Computed values

HSE06 hybrid DFT predicts that the V_O–Sc_Hf complex in monoclinic HfO2 (charge 0, spin 1/2, on the O site with 3 Hf at a mean 2.08 Å, about C1 symmetry, nucleus: O with 3 Hf at 2.10 to 2.26 Å and 1 Sc at 2.23 Å, 4.43 Å from the atom with the most spin) has an isotropic hyperfine interaction with the oxygen-17 nucleus of -11.4 MHz, an A_dip(¹⁷O) (A∥ = A_iso + 2A_dip) of -3.80 MHz, a nuclear quadrupole coupling constant of ¹⁷O of 1.09 MHz, a ηQ of 0.45, a spin-up minus spin-down electron count in the atom's Voronoi cell of 0.055 electrons and a spin-up minus spin-down s occupation in the atom's PAW sphere of 0.001 electrons.
DD-PBE0 on HSE06 geometries predicts that the V_Al–N_O complex in theta-Al2O3 (charge +3, spin 1/2, on the Al site with 4 O at a mean 1.77 Å and the O site with 3 Al at a mean 1.83 Å, about Cs symmetry, nucleus: O with 3 Al at 1.76 to 1.86 Å, 2.99 Å from the atom with the most spin, mean of 2 alike) has an isotropic hyperfine interaction with the oxygen-17 nucleus of -3.69 MHz, an A_dip(¹⁷O) (A∥ = A_iso + 2A_dip) of -1.23 MHz, a nuclear quadrupole coupling constant of ¹⁷O of 3.65 MHz and a spin-up minus spin-down electron count in the atom's Voronoi cell of 0.005 electrons.